Q: What does HSE06 hybrid DFT give for Ba2MgIrO6 (Fm-3m) (temperature: 300) (remark: without scattering by spins)?
A: The lattice thermal conductivity in its best direction at 300 K by the Boltzmann equation in HSE06 is 7.58 W/(m K), the mean lattice thermal conductivity with one isotope of each element at 300 K by the Boltzmann equation in HSE06 is 7.65 W/(m K), the lattice thermal conductivity along a at 300 K by the Boltzmann equation in HSE06 is 7.58 W/(m K), the lattice thermal conductivity along b at 300 K by the Boltzmann equation in HSE06 is 7.58 W/(m K) and the lattice thermal conductivity along c at 300 K by the Boltzmann equation in HSE06 is 7.58 W/(m K).

Task: estimate the HSE06+D3 result for beta-zirconium molybdate (temperature: 300).
Answer: lattice thermal conductivity in its best direction at 300 K by the Boltzmann equation in HSE06 9.63 W/(m K), mean lattice thermal conductivity with one isotope of each element at 300 K by the Boltzmann equation in HSE06 6.58 W/(m K), share of the heat-carrying phonons' scattering that is by four-phonon collisions at 300 K by the Boltzmann equation in HSE06 9.0 %, free path beyond which half of the heat is carried at 300 K by the Boltzmann equation in HSE06 43.8 nm, lattice thermal conductivity along a at 300 K by the Boltzmann equation in HSE06 2.79 W/(m K) and lattice thermal conductivity along b at 300 K by the Boltzmann equation in HSE06 7.71 W/(m K)

Q: What does HSE06+D3 give for W2Si3As3SeS3 (P-6) (temperature: 300)?
A: The lattice thermal conductivity in its best direction at 300 K by the Boltzmann equation in HSE06 is 62.04 W/(m K), the mean lattice thermal conductivity with one isotope of each element at 300 K by the Boltzmann equation in HSE06 is 43.51 W/(m K), the share of the heat-carrying phonons' scattering that is by four-phonon collisions at 300 K by the Boltzmann equation in HSE06 is 6.6 %, the free path beyond which half of the heat is carried at 300 K by the Boltzmann equation in HSE06 is 186.3 nm, the lattice thermal conductivity along a at 300 K by the Boltzmann equation in HSE06 is 62.04 W/(m K) and the lattice thermal conductivity along b at 300 K by the Boltzmann equation in HSE06 is 62.04 W/(m K).

Q: What does HSE06 hybrid DFT give for ZnBeS2 (P-4m2) (temperature: 300)?
A: The lattice thermal conductivity in its best direction at 300 K by the Boltzmann equation in HSE06 is 31.31 W/(m K), the mean lattice thermal conductivity with one isotope of each element at 300 K by the Boltzmann equation in HSE06 is 30.62 W/(m K), the share of the heat-carrying phonons' scattering that is by four-phonon collisions at 300 K by the Boltzmann equation in HSE06 is 6.8 %, the free path beyond which half of the heat is carried at 300 K by the Boltzmann equation in HSE06 is 145.9 nm, the lattice thermal conductivity along a at 300 K by the Boltzmann equation in HSE06 is 31.31 W/(m K) and the lattice thermal conductivity along b at 300 K by the Boltzmann equation in HSE06 is 31.31 W/(m K).

Q: What does HSE06 hybrid DFT give for cotunnite HfO2 (Pnma)?
A: The lattice thermal conductivity in its best direction at 300 K by the Boltzmann equation in HSE06 is 8.17 W/(m K).

Task: estimate the HSE06 hybrid DFT result for Sm2GeO5 (C2/c).
Answer: lattice thermal conductivity in its best direction at 300 K by the Boltzmann equation in HSE06 2.79 W/(m K)

Q: What does HSE06 hybrid DFT give for NiGeO3 (P21/c) (temperature: 300) (remark: without scattering by spins)?
A: The lattice thermal conductivity in its best direction at 300 K by the Boltzmann equation in HSE06 is 8.72 W/(m K), the mean lattice thermal conductivity with one isotope of each element at 300 K by the Boltzmann equation in HSE06 is 7.00 W/(m K), the lattice thermal conductivity along a at 300 K by the Boltzmann equation in HSE06 is 5.87 W/(m K), the lattice thermal conductivity along b at 300 K by the Boltzmann equation in HSE06 is 6.22 W/(m K) and the lattice thermal conductivity along c at 300 K by the Boltzmann equation in HSE06 is 8.24 W/(m K).

Q: What does HSE06 hybrid DFT give for HgGa2O4 (Pnma) (temperature: 300)?
A: The lattice thermal conductivity in its best direction at 300 K by the Boltzmann equation in HSE06 is 13.05 W/(m K), the mean lattice thermal conductivity with one isotope of each element at 300 K by the Boltzmann equation in HSE06 is 7.04 W/(m K), the share of the heat-carrying phonons' scattering that is by four-phonon collisions at 300 K by the Boltzmann equation in HSE06 is 6.0 %, the free path beyond which half of the heat is carried at 300 K by the Boltzmann equation in HSE06 is 24.1 nm, the lattice thermal conductivity along a at 300 K by the Boltzmann equation in HSE06 is 4.25 W/(m K) and the lattice thermal conductivity along b at 300 K by the Boltzmann equation in HSE06 is 13.05 W/(m K).

Task: estimate the HSE06 hybrid DFT result for Lu2MoO6 (P2/c) (temperature: 300).
Answer: lattice thermal conductivity in its best direction at 300 K by the Boltzmann equation in HSE06 4.43 W/(m K), mean lattice thermal conductivity with one isotope of each element at 300 K by the Boltzmann equation in HSE06 3.73 W/(m K), share of the heat-carrying phonons' scattering that is by four-phonon collisions at 300 K by the Boltzmann equation in HSE06 4.6 %, free path beyond which half of the heat is carried at 300 K by the Boltzmann equation in HSE06 34.6 nm, lattice thermal conductivity along a at 300 K by the Boltzmann equation in HSE06 3.31 W/(m K) and lattice thermal conductivity along b at 300 K by the Boltzmann equation in HSE06 4.43 W/(m K)

Q: What does HSE06 hybrid DFT give for Cu3Ta7O19 (P-1) (temperature: 300)?
A: The lattice thermal conductivity in its best direction at 300 K by the Boltzmann equation in HSE06 is 4.12 W/(m K), the mean lattice thermal conductivity with one isotope of each element at 300 K by the Boltzmann equation in HSE06 is 3.45 W/(m K), the share of the heat-carrying phonons' scattering that is by four-phonon collisions at 300 K by the Boltzmann equation in HSE06 is 10.5 %, the free path beyond which half of the heat is carried at 300 K by the Boltzmann equation in HSE06 is 7.7 nm, the lattice thermal conductivity along a at 300 K by the Boltzmann equation in HSE06 is 2.86 W/(m K) and the lattice thermal conductivity along b at 300 K by the Boltzmann equation in HSE06 is 3.20 W/(m K).

Task: estimate the HSE06 hybrid DFT result for ZnGa2GeN4 (I-42m) (temperature: 300).
Answer: lattice thermal conductivity in its best direction at 300 K by the Boltzmann equation in HSE06 92.79 W/(m K), mean lattice thermal conductivity with one isotope of each element at 300 K by the Boltzmann equation in HSE06 100.18 W/(m K), share of the heat-carrying phonons' scattering that is by four-phonon collisions at 300 K by the Boltzmann equation in HSE06 3.0 %, free path beyond which half of the heat is carried at 300 K by the Boltzmann equation in HSE06 356.3 nm, lattice thermal conductivity along a at 300 K by the Boltzmann equation in HSE06 88.89 W/(m K) and lattice thermal conductivity along b at 300 K by the Boltzmann equation in HSE06 88.89 W/(m K)

Task: estimate the HSE06 hybrid DFT result for KLa2Ga3GeAs4O2 (P21/m) (temperature: 300).
Answer: lattice thermal conductivity in its best direction at 300 K by the Boltzmann equation in HSE06 6.87 W/(m K), mean lattice thermal conductivity with one isotope of each element at 300 K by the Boltzmann equation in HSE06 5.08 W/(m K), share of the heat-carrying phonons' scattering that is by four-phonon collisions at 300 K by the Boltzmann equation in HSE06 7.8 %, free path beyond which half of the heat is carried at 300 K by the Boltzmann equation in HSE06 28.9 nm, lattice thermal conductivity along a at 300 K by the Boltzmann equation in HSE06 6.11 W/(m K) and lattice thermal conductivity along b at 300 K by the Boltzmann equation in HSE06 6.87 W/(m K)

Q: What does HSE06 hybrid DFT give for AlHSe (P42/mmc) (temperature: 300, grain: 20)?
A: The lattice thermal conductivity in its best direction at 300 K by the Boltzmann equation in HSE06 is 24.91 W/(m K), the mean lattice thermal conductivity with one isotope of each element at 300 K by the Boltzmann equation in HSE06 is 22.52 W/(m K), the share of the heat-carrying phonons' scattering that is by four-phonon collisions at 300 K by the Boltzmann equation in HSE06 is 7.3 %, the free path beyond which half of the heat is carried at 300 K by the Boltzmann equation in HSE06 is 54.0 nm, the lattice thermal conductivity along a at 300 K by the Boltzmann equation in HSE06 is 24.91 W/(m K) and the lattice thermal conductivity along b at 300 K by the Boltzmann equation in HSE06 is 24.91 W/(m K).

Q: What does HSE06 hybrid DFT give for GaAlF6 (R-3) (temperature: 300)?
A: The lattice thermal conductivity in its best direction at 300 K by the Boltzmann equation in HSE06 is 10.34 W/(m K), the mean lattice thermal conductivity with one isotope of each element at 300 K by the Boltzmann equation in HSE06 is 8.73 W/(m K), the share of the heat-carrying phonons' scattering that is by four-phonon collisions at 300 K by the Boltzmann equation in HSE06 is 9.3 %, the free path beyond which half of the heat is carried at 300 K by the Boltzmann equation in HSE06 is 9.5 nm, the lattice thermal conductivity along a at 300 K by the Boltzmann equation in HSE06 is 7.90 W/(m K) and the lattice thermal conductivity along b at 300 K by the Boltzmann equation in HSE06 is 7.90 W/(m K).

Task: estimate the HSE06 hybrid DFT result for FeSn2SbO8 (Cmmm) (temperature: 300) (remark: without scattering by spins).
Answer: lattice thermal conductivity in its best direction at 300 K by the Boltzmann equation in HSE06 30.59 W/(m K), mean lattice thermal conductivity with one isotope of each element at 300 K by the Boltzmann equation in HSE06 27.98 W/(m K), lattice thermal conductivity along a at 300 K by the Boltzmann equation in HSE06 26.22 W/(m K), lattice thermal conductivity along b at 300 K by the Boltzmann equation in HSE06 25.24 W/(m K) and lattice thermal conductivity along c at 300 K by the Boltzmann equation in HSE06 30.59 W/(m K)

Task: estimate the HSE06 hybrid DFT result for Ga4SnO8 (C2/m).
Answer: lattice thermal conductivity in its best direction at 300 K by the Boltzmann equation in HSE06 19.51 W/(m K) and rise in the lattice thermal conductivity in HSE06 at 300 K with one isotope of each element 1.3 %